DFT results

* NaAuSi (space group Imm2, no. 44): isotropic Eliashberg theory in PBEsol isotropic Migdal–Eliashberg critical temperature 0.0 K
* Rh2PbBi (space group P-6m2, no. 187): isotropic Eliashberg theory in PBEsol isotropic Migdal–Eliashberg critical temperature 0.0 K
* Nb4CoCu (space group P4/mcc, no. 124): isotropic Eliashberg theory in r²SCAN isotropic Migdal–Eliashberg critical temperature 9.0 K
* PdH (space group R3m): isotropic Eliashberg theory in PBEsol isotropic Migdal–Eliashberg critical temperature 36.7 K; vs observed: PdH (Fm-3m): superconducting temperature 9 K (approximate, H/Pd about 1)
* NaCaC2 (space group Imm2, no. 44): isotropic Eliashberg theory in PBEsol isotropic Migdal–Eliashberg critical temperature 0.0 K
* Zr2NbMoC4 (space group P-6m2, no. 187): isotropic Eliashberg theory in PBEsol isotropic Migdal–Eliashberg critical temperature 10.0 K
* RhHg2 (space group P4/mmm): isotropic Eliashberg theory in PBEsol isotropic Migdal–Eliashberg critical temperature 0.0 K
* CaHf2TaHg2 (space group P4/mmm, no. 123): isotropic Eliashberg theory in PBEsol isotropic Migdal–Eliashberg critical temperature 2.2 K
* Li3IrAl2 (space group P-3m1): isotropic Eliashberg theory in PBEsol isotropic Migdal–Eliashberg critical temperature 1.7 K
* Zr3CdAl (space group Cmmm, no. 65): isotropic Eliashberg theory in PBEsol isotropic Migdal–Eliashberg critical temperature 1.6 K
* antiperovskite Sc3InN: isotropic Eliashberg theory in PBEsol isotropic Migdal–Eliashberg critical temperature 0.0 K
* LaRhGe2 (space group Cmcm, no. 63): isotropic Eliashberg theory in PBEsol isotropic Migdal–Eliashberg critical temperature 1.5 K
* PdAuPb2 (space group P-3m1, no. 164): isotropic Eliashberg theory in PBEsol isotropic Migdal–Eliashberg critical temperature 0.9 K
* TaVOs (space group P3m1): isotropic Eliashberg theory in PBEsol isotropic Migdal–Eliashberg critical temperature 0.0 K
* NaAu2 (space group Fd-3m, no. 227): isotropic Eliashberg theory in PBEsol isotropic Migdal–Eliashberg critical temperature 0.0 K
* RaBaPb2 (space group Amm2, no. 38): isotropic Eliashberg theory in PBEsol isotropic Migdal–Eliashberg critical temperature 0.0 K
* CaPtBi (space group F-43m, no. 216): isotropic Eliashberg theory in PBEsol isotropic Migdal–Eliashberg critical temperature 0.4 K
* stumpflite (PtSb): isotropic Eliashberg theory in PBEsol isotropic Migdal–Eliashberg critical temperature 1.3 K; vs observed: superconducting temperature 2.1 K (B8_1)
* Ti2GaN (space group P63/mmc): isotropic Eliashberg theory in PBEsol isotropic Migdal–Eliashberg critical temperature 0.0 K
* Zr2ReAg (space group P4/mmm): isotropic Eliashberg theory in PBEsol isotropic Migdal–Eliashberg critical temperature 3.5 K
* SrRh6As4 (space group P-6m2, no. 187): isotropic Eliashberg theory in PBEsol isotropic Migdal–Eliashberg critical temperature 0.3 K
* ScNi (space group Pm-3m, no. 221): isotropic Eliashberg theory in PBEsol isotropic Migdal–Eliashberg critical temperature 0.0 K
* ReTc3 (space group P-6m2, no. 187): isotropic Eliashberg theory in PBEsol isotropic Migdal–Eliashberg critical temperature 4.7 K
* Th2Au (space group I4/mcm): isotropic Eliashberg theory in PBEsol isotropic Migdal–Eliashberg critical temperature 3.4 K; vs observed: superconducting temperature 3.08 K